{"compound": "barium gold gallium silicide (BaAu2GaSi)", "space_group": "Cmme, no. 67", "system": "point defect Pd_Au (4-fold site), site fraction 1/12", "method": "r²SCAN+rVV10", "substitution energy [eV]": -0.49}
{"compound": "Pd8Zn2Sb", "space_group": "C2/m", "method": "PET-OMat-S (machine-learned potential)", "remark": "without LO-TO splitting", "top optical phonon [cm⁻¹]": 209}
{"compound": "cadmium zinc sulfide (CdZnS2)", "space_group": "Pmc2_1, no. 26", "system": "(010)-oriented surface, 13.8 Å thin film", "method": "BEEF-vdW", "remark": "doubtful: it includes the strain energy of another functional's geometry", "surface energy [J/m²]": 0.44}
{"compound": "Ag-Cu-Al compound Ag3Cu2Al3", "space_group": "P3m1, no. 156", "system": "point defect Al_Cu (q = 0) (next to 3 Ag and 9 Cu), 32-atom supercell", "method": "HSE06", "density of states within about 0.4 eV of the Fermi level [states/eV per atom]": 0.254}
{"compound": "Ge5Si", "space_group": "P31m, no. 157", "system": "point defect C_Si, site fraction 1/6", "method": "HSE06", "substitution energy [eV]": 2.08}
{"compound": "Ti8N3O2", "space_group": "C2/m, no. 12", "system": "(110)-oriented surface, 10.1 Å thin film", "method": "LDA", "work function [eV]": 3.09}
{"compound": "Ru-Pt compound RuPt", "space_group": "R-3m, no. 166", "system": "(10-11)-oriented surface, 7.0 Å thin film", "method": "HSE06", "theoretical band gap [eV]": 0.00}
{"compound": "Sr-Cu-Zn compound SrCuZn3", "space_group": "Cmcm, no. 63", "system": "(100)-oriented surface, 12.0 Å thin film", "method": "HSE06", "theoretical band gap [eV]": 0.00}
{"compound": "SbTe", "space_group": "P-3m1, no. 164", "system": "point defect Bi_Sb (site 1 of 3), site fraction 1/24", "method": "r²SCAN+D3(BJ)", "substitution energy [eV]": -0.32}
{"compound": "CdSiSb2", "space_group": "I-42d", "system": "(110) surface, 6.7 Å film", "method": "HISS", "theoretical smallest direct gap [eV]": 0.653}
{"compound": "cobalt platinum selenide (CoPtSe4)", "system": "point defect Se_Co (q = 0) in a sheet, 36-atom supercell", "method": "r²SCAN+rVV10", "density of states within about 0.4 eV of the Fermi level [states/eV per atom]": 0.556}
{"compound": "hafnium zirconium gold nitride (HfZr5Au2N2)", "space_group": "I4/mmm, no. 139", "method": "HSE06", "energy of formation [eV per atom]": -1.04}